When Ca1 O9 Zr4 [C2/m] is calculated with r2SCAN, the average volume of calcium atoms by Bader partitioning is 12.8 Å^3, the average volume of zirconium atoms by Bader partitioning is 10.2 Å^3 and the average volume of oxygen atoms by Bader partitioning is 13.4 Å^3.
When Cs3 Ga1 Ge2 O7 [C2/c] is calculated with r2SCAN, the formation energy is -2.00 eV atom⁻¹.
We ran r2SCAN on Ba1 C1 Ga2 Ru2 [P4/mmm] and found that its elastic modulus c11 is 292 GPa, its elastic modulus c12 is 116 GPa, its elastic modulus c13 is 49.8 GPa, its elastic modulus c33 is 105 GPa, its elastic modulus c44 is 80.3 GPa and its elastic modulus c66 is 113 GPa.
When Ag1 Cl5 Cs2 Hg1 [Cmc21] is calculated with r2SCAN+rVV10, the 5p orbital population per Cs atom (occupied states) is 6.0, the centroid of the occupied Cs 5p PDOS (E_VBM = 0) is -6.74 eV, the 4d orbital population per Ag atom (occupied states) is 9.9, the centroid of the occupied Ag 4d PDOS (E_VBM = 0) is -1.63 eV, the 5d orbital population per Hg atom (occupied states) is 10 and the centroid of the occupied Hg 5d PDOS (E_VBM = 0) is -5.72 eV.